Calculated properties

iron trialuminide (P42/mnm, No. 136)
functional: HSE
calculated band gap: 0.64 eV

Cu2C3S3 (P-1)
functional: r²SCAN
calculated band gap: 0.00 eV

ScAsTe (Pnma, No. 62)
functional: r²SCAN+rVV10
calculated band gap: 0.30 eV

AgSr (P63/mmc, No. 194)
functional: r²SCAN+rVV10
calculated band gap: 0.00 eV

AlAg2BS4 (I-4, No. 82)
functional: DD-r²SCANH with spin-orbit coupling
calculated band gap: 3.65 eV

Tb2PbTe4 (Pnma, No. 62)
functional: HSE
remark: 4f levels left out
calculated band gap: 1.53 eV
experiment: Tb2PbTe4 (phase not stated): band gap 0.49 eV

arsenic trisulfide (P-1, No. 2)
functional: HSE06+D3
calculated band gap: 1.79 eV
experiment: As2S3 (monoclinic, P21/c): band gap 2.5 eV

K5BrCl4 (R-3m)
functional: HSE
calculated band gap: 5.80 eV

Ba6Si2O (P21/c, No. 14)
functional: DD-r²SCANH with spin-orbit coupling
calculated band gap: 0.33 eV

ZnLi4Si (P-3m1, No. 164)
functional: r²SCAN
calculated band gap: 0.00 eV

Ga2AuCuO4 (P-6m2, No. 187)
functional: r²SCAN
calculated band gap: 0.68 eV

PtY4Te (P21/m, No. 11)
functional: HSE
calculated band gap: 0.00 eV

ZrSnO4 (P2/c)
functional: HSE
calculated band gap: 5.25 eV

Mo2CaO4 (Fd-3m, No. 227)
functional: r²SCAN+U+rVV10
calculated band gap: 2.96 eV

CuAu-ordered In0.5Ga0.5P
functional: HSE
calculated band gap: 1.76 eV
experiment: In0.5Ga0.5P (phase not stated): band gap 1.8 eV

ordered Mg0.75Cd0.25S (P-43m, No. 215)
functional: DD-RSH-CAM with spin-orbit coupling
calculated band gap: 4.72 eV

Mg3ZnTe4 (Pmn21)
functional: HSE
calculated band gap: 2.98 eV

palladium sulfite (P21/m, No. 11)
functional: HSE
calculated band gap: 2.37 eV

NbAgRb2Se4 (Fddd, No. 70)
functional: HSE
calculated band gap: 2.60 eV

scheelite strontium tungstate, start: r²SCAN
functional: GW (G0W0@r²SCAN)
calculated band gap: 7.05 eV

ZnY2S4 (Pnma, No. 62)
functional: DD-RSH-CAM with spin-orbit coupling
calculated band gap: 3.95 eV

ScIn3S6 (I41/amd)
functional: HSE
calculated band gap: 1.81 eV

barium trimolybdate (P21/c, No. 14)
functional: an optimally tuned hybrid with spin-orbit coupling
calculated band gap: 4.24 eV

Hg2GeSiAs4 (I-4, No. 82)
functional: HSE
remark: without spin-orbit coupling
calculated band gap: 0.10 eV